| formula | symmetry | method | density of states N(E) averaged over approximately E<sub>F</sub> ± 0.2 eV [states/eV per atom] |
|---|---|---|---|
| TiMoReS<sub>6</sub> | Cm, monoclinic | rVV10 | 0.203 |